* Ga (Cmce): GGA-PBE lowest q = 0 optical phonon frequency ν_opt (minus sign if imaginary) 68.26 cm^-1
* NiSnC (F-43m): GGA-PBE lowest q = 0 optical phonon frequency ν_opt (minus sign if imaginary) -176.9 cm^-1
* TaSi3Ge4 (P-4m2): GFN1-xTB (tight binding) lowest q = 0 optical phonon frequency ν_opt (minus sign if imaginary) 22.31 cm^-1
* SnSi3Ge4 (P-43m), -1% biaxial strain parallel to (001): GFN1-xTB (tight binding) lowest q = 0 optical phonon frequency ν_opt (minus sign if imaginary) 47.95 cm^-1
* WMo3 (P2/m): SevenNet-l3i5 (machine-learned potential) lowest q = 0 optical phonon frequency ν_opt (minus sign if imaginary) 108.8 cm^-1
* PbGe3 (Cm): GGA-PBEsol lowest q = 0 optical phonon frequency ν_opt (minus sign if imaginary) 15.00 cm^-1
* KTl2AsO4 (I-42m): SevenNet-l3i5 (machine-learned potential) lowest q = 0 optical phonon frequency ν_opt (minus sign if imaginary) 44.96 cm^-1
* YScAlN3 (P3m1), at the lattice parameters of YScGaN3: GGA-PBE lowest q = 0 optical phonon frequency ν_opt (minus sign if imaginary) 129.8 cm^-1, ⟨ε_∞⟩ 9.281
* Sb2Te2S (R3m): PBE+D3(BJ) lowest q = 0 optical phonon frequency ν_opt (minus sign if imaginary) 51.86 cm^-1
* CaZn2NSb (Pmmm): PET-OMAD-S (machine-learned potential) lowest q = 0 optical phonon frequency ν_opt (minus sign if imaginary) 71.17 cm^-1
* 2H-tungsten diselenide, +2% biaxial strain parallel to (0001): PBE+D3(BJ) lowest q = 0 optical phonon frequency ν_opt (minus sign if imaginary) 25.47 cm^-1
* Al3V3P8 (R3): PET-OMat-S (machine-learned potential) lowest q = 0 optical phonon frequency ν_opt (minus sign if imaginary) 64.37 cm^-1
* Cd2STe (P3m1), +3% biaxial strain parallel to (0001): PET-OMat-S (machine-learned potential) lowest q = 0 optical phonon frequency ν_opt (minus sign if imaginary) 34.66 cm^-1
* SrAl2Si2 (P-3m1), -1% [0001] uniaxial strain: GGA-PBEsol lowest q = 0 optical phonon frequency ν_opt (minus sign if imaginary) 107.3 cm^-1
* Ti2MnFe (P4/mmm), +2.25% biaxial strain parallel to (001): GGA-PBE lowest q = 0 optical phonon frequency ν_opt (minus sign if imaginary) 147.0 cm^-1
* Pb2HfTiO6 (Fm-3m): MACE-MPA-0 (machine-learned potential) lowest q = 0 optical phonon frequency ν_opt (minus sign if imaginary) -122.4 cm^-1